We ran PET-OMat-S (machine-learned potential) on Co10CuRu (space group Cm) and found that its G_Hill is 86.03 GPa, its E_VRH is 220.1 GPa, its polycrystalline Poisson's ratio ν (Hill average) is 0.279, its longitudinal wave velocity of the polycrystalline aggregate is 5.480 km/s, its isotropic aggregate VS is 3.033 km/s and its Debye temperature ΘD from the average sound velocity is 450.2 K.

We ran PET-MAD-S 1.6 (machine-learned potential) on Hg4SSe2Te (space group R3m) and found that its G_Hill is 12.98 GPa, its E_VRH is 35.50 GPa, its c11 is 66.68 GPa, its c12 is 35.01 GPa, its c13 is 30.43 GPa and its c33 is 75.69 GPa.

When ScZrP2 (space group Fd-3m) is calculated with MACE-MPA-0 (machine-learned potential), the G_Hill is 82.48 GPa, the E_VRH is 198.1 GPa, the highest Γ-point phonon frequency of the simulation cell is 348.0 cm⁻¹, the ΔE relative to the R-3m configuration is 0.870 meV per atom, the polycrystalline Poisson's ratio ν (Hill average) is 0.201 and the longitudinal wave velocity of the polycrystalline aggregate is 7.002 km/s.

When IrMg2Pt9 (space group P4/mmm) is calculated with HSE06 hybrid DFT (remark: doubtful), the G_Hill is 87.64 GPa, the E_VRH is 231.7 GPa, the c11 is 288.1 GPa, the c12 is 180.2 GPa, the c13 is 180.4 GPa and the c33 is 290.9 GPa.

We ran PET-MAD-S 1.6 (machine-learned potential) on Hg5Mg2STe6 (space group Cm) and found that its G_Hill is 13.02 GPa, its E_VRH is 35.18 GPa, its polycrystalline Poisson's ratio ν (Hill average) is 0.351, its longitudinal wave velocity of the polycrystalline aggregate is 2.943 km/s, its isotropic aggregate VS is 1.409 km/s and its Debye temperature ΘD from the average sound velocity is 146.4 K.

We ran PET-OMat-S (machine-learned potential) on MnAuLi (space group I4mm) and found that its G_Hill is 24.02 GPa, its E_VRH is 64.55 GPa, its c11 is 76.15 GPa, its c12 is 70.39 GPa, its c13 is 51.72 GPa and its c33 is 123.7 GPa.

We ran EAM (force field) on Ni5Pt3 (space group I-4m2) and found that its G_Hill is 59.67 GPa, its E_VRH is 163.2 GPa, its c11 is 251.0 GPa, its c12 is 185.6 GPa, its c13 is 182.8 GPa and its c33 is 248.7 GPa.

We ran PET-OMat-S (machine-learned potential) on FeTa3 (space group Pm-3n) and found that its G_Hill is 69.01 GPa, its E_VRH is 185.5 GPa, its c11 is 345.7 GPa, its c12 is 124.4 GPa, its c44 is 49.81 GPa and its polycrystalline Poisson's ratio ν (Hill average) is 0.344.